[ωB97M-V//PBE0-D3(BJ)] gas-phase reaction AlEt3 → AlHEt2 + C2H4 (remark: not checked against measurements): ΔH_rxn at 298 K = 120.7 kJ mol⁻¹, G(products) − G(reactants) at 298 K and 1 bar = 74 kJ mol⁻¹, G(products) − G(reactants) at 500 K and 1 bar = 40 kJ mol⁻¹, G(products) − G(reactants) at 700 K and 1 bar = 6 kJ mol⁻¹
[RPBE on rescaled PBEsol geometries] NiAl (space group Pm-3m), step along [011] on the Al-ended (100) surface, unreconstructed, one layer high, from the vicinal (3 -1 1) surface with terraces 6.1 Å wide, third lowest-energy edge termination in PBEsol at midway chemical potentials, whose least coordinated atom is Al with 4 neighbours, with 1 more Al atom per period than the crystal and its terraces would have (remark: the same calculation in r2SCAN+rVV10 missed its lab check): step energy per repeat unit at the midpoint of the pure-element chemical potential limits = 1207 meV, step energy per unit length at chemical potentials midway between the pure-element limits = 292.8 meV/Å, nickel-rich step-edge formation energy per repeat (μ_Ni at its pure-element value) = 1851 meV, aluminum-rich step-edge formation energy per repeat (μ_Al at its pure-element value) = 563 meV
[ωB97M-V//ωB97X-D3(BJ)] gas-phase cleavage of GeCl(OH)⁺ into GeCl and OH with charge retention on OH (remark: not checked against measurements): dissociation energy at 0 K = 7.41 eV
[r2SCAN+rVV10] α-cristobalite SiO2(101) surface with 4.9 single silanol groups per nm², gain peak (mostly the antisymmetric C-H stretch of CH3 bonded to N) in the infrared difference spectrum (after less before, reacting groups only, field normal to the surface, 20 cm-1 line width) of the step O-H* + SiMe2(NMe2)2 → O-SiMe2(NMe2)* + HNMe2, computational cell 1.6 nm² in area (remark: not checked against measurements; the product may have lower forms): IR band strength gained per cell, quoted for a single line with the same peak height = 15 km/mol
[r2SCAN + T-matrix and Boltzmann transport] wurtzite AlN (space group P63mc), Zr on Al's site, charge +1, no free-carrier scattering, 1e20 defects/cm³, averaged over directions (remark: this method missed its lab check on dopants that give free carriers; the defect's scattering is probably a little low): phonon heat conductivity at a temperature of 200 K = 198 W m⁻¹ K⁻¹, phonon heat conductivity at a temperature of 400 K = 111 W m⁻¹ K⁻¹, phonon heat conductivity at a temperature of 600 K = 79.3 W m⁻¹ K⁻¹
[HSE] magnesia, N dopant on an O site, charge state +1, 2 unpaired electrons: smallest eigenvalue of the on-site force-constant matrix of N = 6.8 eV/Å², intermediate principal on-site spring constant k_mid of nitrogen = 6.8 eV/Å², N self-force constant along the stiffest principal axis = 11.0 eV/Å²
[TASK on r2SCAN geometries] Si (Fd-3m) with C on 1.85% of the Si sites (9.2×10²⁰ cm⁻³), periodic array of neutral dopants, at the undoped r2SCAN lattice, no spin-orbit coupling (remark: not checked against measurements): ΔE of the lowest split CBM level (doped minus undoped) = -0.017 eV, unfolded spectral weight of the lowest component of the split conduction band minimum = 86 %, energy of the second-lowest split conduction-band-edge level in the doped crystal relative to the undoped edge = 0.209 eV, spectral weight of the second-lowest sublevel of the split CBM = 10 %
[RPBE//r2SCAN+rVV10] bare Cu2O(111) surface, ligand transfer O* + SF4 → O-SF3* + F*, which hands F to a top Cu atom (originally bonded to 1 O), periodic surface cell, 1.24 nm² in area (remark: not checked against measurements; its electronic state is in doubt; other bonds change too): reaction energy from the separated reactants to the product = -1.39 eV
[r2SCAN-D4/SMD//B3LYP-D4 with 12 explicit outer waters] reaction [Zn(H3SiO4)(H2O)5]⁺(aq) ⇌ [Zn(H3SiO4)(OH)(H2O)4](aq) + H⁺(aq), ligand, in any protonation state: silicate (remark: the same calculation in ωB97M-V/SMD missed its lab check; the method's mean absolute error on like measurements is 2.6 log units): acid dissociation exponent at 25 °C = 6.4
[r2SCAN ΔSCF on r2SCAN+rVV10 geometries] bare Rh(111), Cl atom (bonded to Si) of intact adsorbed SiCl2, coverage 1.01 per nm² (remark: its lab check passed, but had no case like this; at best metastable, as a reacted form is lower): Cl 2p3/2 core-level binding energy (CLBE, Fermi-level reference, aligned to one measured peak) = 198.84 eV
[HISS] C dangling bond (backed by three Si, a C adatom over a second-layer C) with N in place of the C near the interface of SiO2 on the polar faces of 4H-SiC, depth 0.4 Å in a-SiO2 from interface 1, on Si-face 4H-SiC (0001) (remark: one site in one model; includes a wider rearrangement of the stack; the same calculation in HSE06 missed its lab check): Fermi level above the 4H-SiC VBM at which charge states +1 and 0 have equal formation energy = 1.63 eV, Fermi level above the 4H-SiC VBM at which charge states 0 and -1 have equal formation energy = 2.39 eV
[transition-state theory on rev-vdW-DF2//r2SCAN+rVV10] bare TiC(100) surface, reaction MoO2Cl2 → MoOCl2* + O*, 10 Pa gas pressure, 1.21 nm² cell (remark: this method missed its lab check on sticking probabilities; a higher saddle may lie on the way; with estimated vibrations): log k (base 10, k in s⁻¹) for the surface reaction from the adsorbed state at 250 °C = -2.5
[r2SCAN on r2SCAN+rVV10 geometries] Mo(110)-(2×1) with 0.5 ML of O in threefold hollow sites, Al atom (in C2H6Al; bonded to 2 C, and to 2 O of the surface) of reacted AlMe3 (split into C2H6Al (on O) and CH3 (on Mo)), adsorption density 0.89 nm⁻² (remark: other products may be lower): atoms-in-molecules (AIM) charge on Al in the ground state = 2.35 e, Bader atomic charge q(Al) in the core-hole final state, hole charge counted = 2.54 e, ΔN_Bader of the adsorbate (core-hole state minus ground state, overestimates charge transfer) = 0.41
[a mean-field microkinetic model on rev-vdW-DF2 (worse than guessing on published processes)] thermal atomic layer deposition of ruthenium on Ru(0001) from (2,4-dimethylpentadienyl)(ethylcyclopentadienyl)ruthenium and then HCOOH, doses: 10 Pa for 2 s then 100 Pa for 10 s, with 5 s purges, dmpd: 2,4-dimethylpentadienyl (remark: this model missed its lab check; the model has no sink for the precursor's carbon, so any that stays limits growth; rests on which adsorbates are assumed to crowd each other; the precursor may go on decomposing, so the real window may end far lower; the film may be impure): T_min of the ALD window (scan range 50–400 °C) = 400 °C
[r2SCAN+rVV10] otherwise Cl-terminated Si(001)-(2×1) with rebonded SB steps, reaction Cl* + H* → HCl(g) (recombinative desorption) at two neighbouring rebonded atoms at a step's foot (Ge-Cl and Ge-H), slab model with a 4.73 nm² lateral cell (remark: the saddle may be that of another motion): change in activation barrier due to zero-point energy = -0.03 eV
[r2SCAN+rVV10] a free-standing (101) film of 8 cation layers cut from polar orthorhombic (Pca21) HfO2, polar axis c, with 3 × (O replaced by 2 F) on each face per 36 Å² cell (remark: not checked against measurements): bulk energy of the parent phase with respect to monoclinic P21/c bulk = 44.8 meV per cation
[r²SCAN] amorphous InGaZnO4 of low density (5.53 g/cm³), In atom (neighbours O at 2.06, 2.08, 2.18 and 2.25 Å; nearest metal In at 3.05 Å; 1.88 Å from the defect) at an O vacancy (charge +1; the missing O was bonded to 2 In and 1 Ga; nearest metals In at 1.9 Å, In at 2.2 Å, Ga at 2.9 Å, Ga at 3.2 Å and Zn at 3.2 Å) (remark: a learned potential made the glass; this form is never the stable one in HSE06): s contribution to the local spin moment in the PAW sphere = 0.053 electrons, p-projected spin density integrated over the atomic PAW sphere = 0.061 electrons, l = 2 spin population in the atom's PAW augmentation sphere = 0.012 electrons
[PBE0-D3(BJ)] gas-phase reaction SnCl2(NMe3) → SnCl2 + NMe3: Sn-N internuclear distance to the outgoing ligand in the undissociated reactant = 2.400 Å, total bond order to the leaving ligand (Wiberg-Mayer analysis) = 0.41, relaxed force constant of the bond that breaks = 75 N/m, atoms-in-molecules (AIM) charge on the leaving ligand in the reactant = 0.12 e, vertical bond dissociation energy, electronic energy only = 125 kJ mol⁻¹
[ωB97M-V/C-PCM//B3LYP-D4] HO2⁻-mediated Ge–Ge bond oxidation of the Ge model cluster Ge(GeH3)F2–GeH3 in water, stepwise oxidative pathway, 1 M etchant, 3 added explicit waters (remark: this method missed its lab check): ΔG(separated reactants → reactant complex) at 25 °C = 7.1 kJ mol⁻¹, ΔG of the adduct intermediate with respect to the separate reactants at 25 °C = -40.5 kJ mol⁻¹, Gibbs free energy of the product complex relative to the separated reactants at 25 °C = -431.2 kJ mol⁻¹
[rev-vdW-DF2//r2SCAN+rVV10] clean GaN(10-10), reaction Al(CH3)3(g) → Al(CH3)2* + CH3* (dissociative adsorption; Al(CH3)2 goes to the N atom and CH3 to the Ga atom) at two top atoms that surface each other across a trough (bare Ga and bare N), 1.32 nm² cell (remark: r2SCAN+rVV10 missed its lab check on barriers): transition-state energy relative to the adsorbed state = 0.08 eV, apparent barrier referenced to separated reactants = -1.72 eV, reverse activation barrier E_a(rev) = 0.42 eV
[RPBE-D3//r2SCAN+rVV10] Cl2 adsorbed on a freestanding MoS2 monolayer with one S vacancy per 16 top-layer S sites, molecular adsorption, coverage 0.72 nm⁻² (remark: not checked against measurements; at best metastable, as a reacted form is lower in r2SCAN+rVV10): E_slab+ads − E_slab − E_ads,free = -0.23 eV
[r²SCAN] hcp Os (10-13)[1-210] symmetric tilt grain boundary (remark: not checked against measurements): work of separation W_sep to relaxed, clean crystal surfaces = 6.90 J/m^2, bulk W_sep on the GB planes = 7.84 J/m^2
[HSE06 on r2SCAN geometries] non-crystalline In-Zn oxide of metal composition In:Zn = 1:3, Zn atom (bonded to 5 O; 3.76 Å from the defect) at an O vacancy (charge +2; the missing O was bonded to 2 In and 2 Zn; nearest metals In at 1.6 Å, Zn at 2.8 Å, In at 2.8 Å, Zn at 3.2 Å and Zn at 3.2 Å) (remark: such values missed their lab check; a learned potential made the glass; includes a lasting rearrangement of the glass): C_Q(⁶⁷Zn) = 17.6 MHz
[ωB97X-D3(BJ)] gaseous HfCl3(NSi2H6)⁻, doublet, anion of: trichloro(disilylamido)hafnium: ∠(Cl–Hf–N)_max = 141 deg